Computed values

We ran ωB97X-D3(BJ) on the gas-phase abstraction Ru(dmbd)(CO)3 + Cl → Ru(CH3C(CH2)C(CH2)CH2)(CO)3 + HCl (dmbd: 2,3-dimethylbutadiene) and found that its reaction entropy ΔS$_r$ (298 K, 1 bar) is 28.5 J/(mol K) and its ΔZPE of reaction is -18.4 kJ mol⁻¹.

We ran HSE06 on r2SCAN+rVV10 geometries on cation-codoped polar orthorhombic HfO$_2$ containing Al (6.25% of cation sites) and Ta (6.25% of cation sites) (stress-free, one Hf$_{28}$Al$_2$Ta$_2$O$_{64}$ SQS, most favourable unconstrained ferroelectric reversal path identified in a cell of 32 f.u.) (remark: not checked against measurements) and found that its energy barrier for polarization reversal is 31.4 meV per formula unit.

When interstitial Ta in diamond cubic Si (Fd$\bar{3}$m, no. 227) (charge +1, spin 1, about C3v symmetry, nucleus: Si with 4 Si at 2.33 to 2.46 Å and 1 Ta at 2.44 Å, 2.44 Å from the atom with the most spin) is calculated with HSE06 hybrid DFT (remark: the ground state is unsure; sensitive to the k-mesh), the Voronoi spin population of the atom is 0.040 electrons, the integrated s spin density inside the atomic PAW sphere is -0.002 electrons, the l = 1 component of the spin population in the atom's PAW sphere is -0.002 electrons and the d contribution to the site's PAW-sphere spin magnetisation is 0.006 electrons.

When Zr on Cu's site next to a vacancy of Cu in Cu (Fm-3m) (in the lowest form on its migration path) is calculated with r2SCAN meta-GGA (remark: the same calculation in PBEsol missed its lab check), the lowest eigenvalue of the elastic dipole tensor (positive for lattice expansion) is 1.8 eV, the median of the three elastic dipole tensor eigenvalues (positive when the crystal tends to expand) is 8.4 eV and the largest principal value of the elastic dipole tensor (positive for lattice expansion) is 8.8 eV.

We ran r2SCAN+rVV10 on NMe3 adsorbed on α-cristobalite SiO2(101) with 4.9 single silanols per nm² (molecularly adsorbed at 0.61 per nm²) and found that its Q$_{Bader}$(adsorbate), net is 0.12 e and its shift in the local vacuum level above the surface upon adsorption is -0.51 eV.

We ran HSE06 hybrid DFT on near-interface Si dangling bond (back bonds: 2 N, 1 O) in Si$_4$O$_5$N$_2$ on Si(001) (4.1 Å deep in a-Si$_4$O$_5$N$_2$, measured from interface 1) (remark: one site in one model; one charge is only metastable; this method missed its lab check) and found that its mass-weighted displacement ΔQ between charge states +1 and 0 is 3.2 amu^½ Å.

We ran B3LYP-D4/C-PCM on the second intermediate in the aqueous cleavage of the Si-C bond of SiF3-CH3 (a cluster model of a low-k organosilicate) by HF2⁻ (4 further explicit waters, etchant at 1 mol/L, associative path; at this point: adduct) and found that its distance between the central Si and the leaving C is 1.912 Å.

When an O atom (bonded to 2 Hf at 2.00 to 2.06 Å and 1 Pt at 2.07 Å; 2.0 Å into the monoclinic HfO2(010) from the electrode's outer plane) in a stack of monoclinic HfO2(010) between Pt(111) electrodes is calculated with PBEsol ΔSCF on r2SCAN geometries (remark: atoms' shifts narrowly missed their lab check; one small model of the interface; the shift's zero is unsure by a few tenths of an eV), the O 1s BE shift (reference: mean peak position in monoclinic HfO$_2$(010), 3–5.5 Å from the metal) is -0.35 eV, the initial-state term of the O 1s XPS chemical shift, measured from the mean peak position in monoclinic HfO$_2$(010) at a distance of 3 to 5.5 Å from the metal is 0.35 eV and the O 1s binding-energy shift due to final-state screening, relative to the mean line in the monoclinic HfO$_2$(010) at distances of 3 to 5.5 Å from the metal is -0.70 eV.

When a Zn atom (bonded to 4 O; 2.48 Å from the defect) at interstitial H (charge -1; as H on metal; nearest metals Zn at 1.7 Å, In at 2.0 Å, Zn at 2.5 Å, Ga at 3.1 Å and Zn at 3.1 Å) in amorphous In-Ga-Zn-O (In:Ga:Zn = 1:1:2) is calculated with r2SCAN meta-GGA (remark: such values missed their lab check; a learned potential made the glass; usually not the lowest form at this charge), the ⁶⁷Zn NQCC (C_Q) is 23.9 MHz and the EFG tensor asymmetry is 0.28.

We ran r2SCAN meta-GGA on the 18 O atoms (those within 4 Å of the defect) at an O vacancy holding one H (charge -1; as H on metal; the missing O was bonded to 3 In and 1 Zn; nearest metals Zn at 1.5 Å, Zn at 1.7 Å, Zn at 1.8 Å, Zn at 2.4 Å and Zn at 3.2 Å) in amorphous InGaZnO$_4$ (remark: not checked against measurements; a learned potential made the glass; metals trap two of the electrons, and in HSE06 such forms are almost never as stable as charge +1; includes a lasting rearrangement of the glass; without the cell's charged background, about 0.2 eV higher per unit of positive charge) and found that its mean O 1s binding energy shift in the initial-state approximation, relative to the same atoms without the defect is -0.03 eV.

When gaseous WFCl⁻ (quartet, anion of: chlorofluorotungsten) is calculated with ωB97M-V//ωB97X-D3(BJ) (remark: the doublet is spin-contaminated, so the true gap may differ much; a ground state's spin is unsure), the doublet-state electronic energy with respect to the quartet state is 0.52 eV.

We ran r2SCAN meta-GGA on H solutes at the symmetric Σ3 (111)[1$\bar{1}$0] tilt boundary in bcc Mo (interstitial site, solute coverage 2.91 atoms/nm²) and found that its closest H-Mo approach is 2.02 Å, its Bader charge of the H solute is -0.45 e and its increase in normal expansion over the pure, solute-free grain boundary is 0.06 Å.